| crystal | symmetry | method | remark | electron band mass [m_0] |
|---|---|---|---|---|
| potassium gallium silicide (KGaSi) | P-6m2, No. 187 | AK13 | doubtful | 0.39 |
| K<sub>2</sub>In<sub>2</sub>As<sub>2</sub>O | C2/m, No. 12 | GGA-PBEsol | - | 0.13 |
| InBiSb<sub>2</sub>O<sub>6</sub> | Pc, No. 7 | GGA-PBEsol | - | 0.52 |
| GePtO<sub>4</sub> | I4<sub>1</sub>md, No. 109 | r²SCAN+rVV10 | - | 0.46 |
| CaMgSbI | R-3m | LDA | - | 0.34 |
| GaAl<sub>4</sub>As<sub>4</sub>Sb | Imm2, No. 44 | r²SCAN | - | 0.36 |
| magnesium lithium titanium selenide (MgLi<sub>2</sub>TiSe<sub>4</sub>) | I-4, No. 82 | r²SCAN | - | 2.01 |
| cubic double perovskite Ba<sub>2</sub>MgWO<sub>6</sub> | - | rSCAN | - | 1.15 |
| CsRbK<sub>2</sub>BeAs<sub>2</sub> | R3m, No. 160 | TM | - | 0.28 |
| Cu<sub>2</sub>AlBSe<sub>4</sub> | I-4, No. 82 | GGA-PBEsol | - | 0.13 |
| CsLiS | R-3m | vdW-DF | - | 0.40 |
| AuSnAs | R3m | r²SCAN | - | 0.08 |
| potassium lithium phosphide (K<sub>2</sub>LiP) | R3m, No. 160 | optB88-vdW | doubtful: it relaxed to a cell whose proportions differ from the given one's by over 8% | 0.18 |
| indium aluminum gallium selenide (In<sub>2</sub>AlGaSe<sub>4</sub>) | C2, No. 5 | AM05 | doubtful: it relaxed to a cell whose proportions differ from the given one's by over 8% | 0.46 |
| BiPTe<sub>2</sub>I<sub>2</sub> | Pm, No. 6 | r²SCAN+D3(BJ) | doubtful | 0.35 |
| In<sub>5</sub>P<sub>2</sub>As<sub>3</sub> | I-4m2, No. 119 | HSE | - | 0.04 |